Calculated properties

DFT (r2SCAN) gives Ta6NiOs (space group Pm-3) a density of 16.65 g/cm³, an energy above competing phases of 64 meV/atom, a cohesive energy of 7.78 eV/atom and a states at Fermi level of 0.61 per eV per atom.

G0W0 from r2SCAN predicts that Bi2GeS4 (space group R-3m) has a calculated band gap by G0W0 of 1.22 eV.

r2SCAN+rVV10 gives orthorhombic GeTeSe (space group Pna2₁) a formation energy of -0.13 eV per atom.

DFT (r2SCAN) predicts that orthorhombic GdLuAcO₃N (space group Pnma) has a largest atomic moment of 6.86 μB, a magnetisation of 0.00 T and a lead of parallel spins over the best other order of -2 meV per magnetic atom.